A neutral Ir-site vacancy in TaIrRh (P63/mmc, No. 194) (36 atoms/cell) was studied in r2SCAN+SOC, where its density of states within about 0.4 eV of the Fermi energy equals 0.544 states/eV per atom. Within optB86b-vdW, Y2TiPd9 (P4/mmm, No. 123) is found to have a density of states within about 0.4 eV of the Fermi energy of 0.515 states/eV per atom. Within BEEF-vdW, Mg5Ga4Al4 (I4/m, No. 87) is found to have a density of states within about 0.4 eV of the Fermi energy of 0.368 states/eV per atom. Within HSE06, Ca20PbSb11 (Amm2, No. 38) is found to have a density of states within about 0.4 eV of the Fermi energy of 0.199 states/eV per atom. Within r2SCAN+D3(BJ)+SOC, a neutral Ga-site vacancy in Au4GaSnSb2 (I4/mmm, No. 139) (32 atoms/cell) is found to have a density of states within about 0.4 eV of the Fermi energy of 0.433 states/eV per atom. Within HSE06, Mg3Pd2Ag3 (P-62m, No. 189) is found to have a density of states within about 0.4 eV of the Fermi energy of 0.276 states/eV per atom. A sheet of PdZrWSe6 was studied in mBEEF, where its density of states within about 0.4 eV of the Fermi energy equals 0.243 states/eV per atom. A S atom occupying a N lattice site in Ti4InGeN2 (P-6m2, No. 187) (site fraction 1/8) was studied in optB88-vdW, where its density of states within about 0.4 eV of the Fermi energy equals 0.625 states/eV per atom. Cu2MnGaSe4 (I-42m, No. 121) was studied in PBEsol, where its density of states within about 0.4 eV of the Fermi energy equals 0.338 states/eV per atom, its spin polarisation near the Fermi level equals 69.94 % and its maximum local spin moment equals 3.834 μ_B. A neutral Nb vacancy in TiNbCo6 (Fm-3m) (32-atom cell) was studied in HSE06, where its density of states within about 0.4 eV of the Fermi energy equals 0.274 states/eV per atom, its spin polarisation near the Fermi level equals -51.54 %, its net spin magnetic moment per cell equals 24.09 μ_B and its maximum local spin moment equals 1.674 μ_B. A neutral Pd-site vacancy (13-fold site) in Y2Pd6B (P4/mmm, No. 123) (36 atoms/cell) was studied in optB88-vdW, where its density of states within about 0.4 eV of the Fermi energy equals 0.356 states/eV per atom. Ni substituting for Pt in PtAl8 (I4/mmm) (1 in 8) was studied in r2SCAN+rVV10, where its density of states within about 0.4 eV of the Fermi energy equals 0.371 states/eV per atom.